tetragonal In6Y(100) (P4/nbm), 9.8 Å thick film
functional: HSE06
vacuum work function: 3.93 eV

hexagonal Sn2FeY6 (P-62m)
functional: vdW-DF2
net magnetization: 0.04 Bohr magnetons per atom

cubic VHf (Pm-3m)
functional: r2SCAN
Voigt-Reuss-Hill Poisson ratio ν_VRH: 0.224
v_L (polycrystal): 4.686 km s⁻¹
polycrystalline transverse sound velocity: 2.794 km s⁻¹
θ_D from elastic constants: 346.8 K

Hf3RuCu2 (P4/mmm), neutral Hf vacancy (next to 8 Cu), 24-atom cell, from the pure elements
functional: r2SCAN
ΔE_f: 2.33 eV

trigonal SnZn8Mg3 (P3m1), neutral Sn on the Mg site (next to 3 Mg, 1 Sn and 12 Zn), 36-atom supercell
functional: r2SCAN
mean outward relaxation of the nearest neighbours around the defect: 0.038 Å
largest atomic shift in the host crystal: 0.070 Å

triclinic WNbS4 (P1), neutral H interstitial defect, 36-atom supercell
functional: r2SCAN+D3(BJ)
largest atomic shift in the host crystal: 0.055 Å

hexagonal indium metal(0001) (P6_3/m), 9.8 Å thick film
functional: BLYP
vacuum work function: 3.41 eV
expt.: In (I4/mmm): work function = 4.09 eV (polycrystal, photoelectric effect)

MnGa2O4 (C2/m), (110) surface, 11.5 Å film
functional: LDA
remark: not the ground state; doubtful: it includes the strain energy of another functional's geometry
surface energy: 1.15 J m-2